Formula & Symmetry & Functional & Result \\
\hline
CaIn15Sn4 & P4/mmm, no. 123 & r2SCAN & Bader partial charge averaged over Ca sites 1.32 e; Bader partial charge averaged over In sites -0.04 e; Bader partial charge averaged over Sn sites -0.17 e \\
PbIn2Br6 & R3 & r2SCAN+rVV10 & Bader partial charge averaged over Pb sites 1.23 e; Bader partial charge averaged over In sites 1.14 e; Bader partial charge averaged over Br sites -0.58 e \\
ErCrB4 & Pbam & r2SCAN & Bader partial charge averaged over Er sites 1.69 e; Bader partial charge averaged over Cr sites 0.89 e; Bader partial charge averaged over B sites -0.65 e \\
Ba2AgZn4Ga3 & P-4m2, no. 115 & r2SCAN & Bader partial charge averaged over Ba sites 1.23 e; Bader partial charge averaged over Ag sites -0.43 e; Bader partial charge averaged over Zn sites -0.18 e; Bader partial charge averaged over Ga sites -0.43 e \\